Task: estimate the r²SCAN+rVV10 result for Hf6MnZn5(001) in Immm (6.8 Å thick layer).
Answer: DOS near E_F (about ±0.2 eV) 1.068 states/eV per atom

Q: What does HSE06+D3 give for a nanosheet of LiTlCl4 in C2/m (3 ML)?
A: The cleavage energy E_cl is 0.15 J/m^2.

Task: estimate the PET-OMAD-S (machine-learned potential) result for LaMoN2 in P4/mmm.
Answer: cell volume per atom 14.2 Å³/atom

Task: estimate the MACE-MPA-0+D3(BJ) (machine-learned potential) result for Ga6Te4SeS in Cm.
Answer: heat of formation -0.39 eV/atom

Q: What does DFT-r2SCAN give for Ti4InSbN2 in P-6m2?
A: The a-axis lattice constant is 3.185 Å and the cell length c is 13.23 Å.

Task: estimate the DFT-HSE06 result for ordered Cd0.125Zn0.875S0.75Se0.25 in P3m1.
Answer: calculated largest gap near E_F 2.485 eV and calculated gap between the highest occupied and lowest unoccupied levels 2.485 eV

Task: estimate the PET-OMat-S (machine-learned potential) result for a neutral vacant Ge site in Sc4GeSe3 in I4/mmm (relative to the pure elements, supercell of 32 atoms).
Answer: formation energy 2.68 eV

Task: estimate the r²SCAN+rVV10 result for Ge substituting for Sb in Cs2K2ZnSb2 in R-3m (1 in 8).
Answer: energy of substitution 2.03 eV